amorphous InGaZnO<sub>4</sub> generated with a cooling rate of 3 K/ps, 24 Ga atoms, defect-free, quenched sample 3
functional: r²SCAN with semicore states
remark: such values missed their lab check; a learned potential made the glass
mean absolute ⁷¹Ga quadrupolar coupling constant C_Q over all sites: 16.1 MHz
average magnitude of C_Q(⁷¹Ga) for the 15 Ga atoms bonded to 4 O: 16.7 MHz
average magnitude of C_Q(⁷¹Ga) for the 9 Ga atoms bonded to 5 O: 15.2 MHz

In-Ga-Zn oxide (amorphous, 1:3:2 metal atomic ratio), 36 Ga atoms, defect-free, quenched sample 4
functional: LAK on r²SCAN geometries
remark: such values missed their lab check; a learned potential made the glass
mean absolute ⁷¹Ga quadrupolar coupling constant C_Q over all sites: 16.2 MHz
average magnitude of C_Q(⁷¹Ga) for the 30 Ga atoms bonded to 4 O: 15.6 MHz
average magnitude of C_Q(⁷¹Ga) for the 6 Ga atoms bonded to 5 O: 19.6 MHz

amorphous In-Ga oxide (In:Ga = 1:5), 60 Ga atoms, defect-free, quenched sample 1
functional: LAK on r²SCAN geometries
remark: such values missed their lab check; a learned potential made the glass
mean absolute ⁷¹Ga quadrupolar coupling constant C_Q over all sites: 16.3 MHz
average magnitude of C_Q(⁷¹Ga) for the 31 Ga atoms bonded to 4 O: 16.6 MHz
average magnitude of C_Q(⁷¹Ga) for the 25 Ga atoms bonded to 5 O: 16.7 MHz
average magnitude of C_Q(⁷¹Ga) for the 4 Ga atoms bonded to 6 O: 11.5 MHz

a-GaZnO (Ga:Zn = 2:1), 48 Ga atoms, defect-free, quenched sample 2
functional: r²SCAN with semicore states
remark: such values missed their lab check; a learned potential made the glass
mean absolute ⁷¹Ga quadrupolar coupling constant C_Q over all sites: 18.3 MHz
average magnitude of C_Q(⁷¹Ga) for the 37 Ga atoms bonded to 4 O: 19.4 MHz
average magnitude of C_Q(⁷¹Ga) for the 10 Ga atoms bonded to 5 O: 14.1 MHz

In-Ga-Zn oxide (amorphous, 2:2:1 metal atomic ratio), 28 Ga atoms, defect-free, quenched sample 7
functional: r²SCAN with semicore states
remark: such values missed their lab check; a learned potential made the glass
mean absolute ⁷¹Ga quadrupolar coupling constant C_Q over all sites: 17.5 MHz
average magnitude of C_Q(⁷¹Ga) for the 18 Ga atoms bonded to 4 O: 18.8 MHz
average magnitude of C_Q(⁷¹Ga) for the 9 Ga atoms bonded to 5 O: 16.4 MHz

amorphous Ga-Zn oxide (Ga:Zn = 1:1), 36 Ga atoms, defect-free, quenched sample 2
functional: r²SCAN
remark: such values missed their lab check; a learned potential made the glass
mean absolute ⁷¹Ga quadrupolar coupling constant C_Q over all sites: 16.8 MHz
average magnitude of C_Q(⁷¹Ga) for the 27 Ga atoms bonded to 4 O: 16.0 MHz
average magnitude of C_Q(⁷¹Ga) for the 9 Ga atoms bonded to 5 O: 19.4 MHz

a-InGaO (In:Ga = 1:1), 36 Ga atoms, defect-free, quenched sample 4
functional: LAK on r²SCAN geometries
remark: such values missed their lab check; a learned potential made the glass
mean absolute ⁷¹Ga quadrupolar coupling constant C_Q over all sites: 15.3 MHz
average magnitude of C_Q(⁷¹Ga) for the 27 Ga atoms bonded to 4 O: 14.9 MHz
average magnitude of C_Q(⁷¹Ga) for the 8 Ga atoms bonded to 5 O: 16.5 MHz

amorphous Ga<sub>2</sub>O<sub>3</sub>, 72 Ga atoms, defect-free, quenched sample 2
functional: r²SCAN with semicore states
remark: such values missed their lab check; a learned potential made the glass
mean absolute ⁷¹Ga quadrupolar coupling constant C_Q over all sites: 17.4 MHz
average magnitude of C_Q(⁷¹Ga) for the 32 Ga atoms bonded to 4 O: 19.7 MHz
average magnitude of C_Q(⁷¹Ga) for the 35 Ga atoms bonded to 5 O: 15.8 MHz
average magnitude of C_Q(⁷¹Ga) for the 5 Ga atoms bonded to 6 O: 14.8 MHz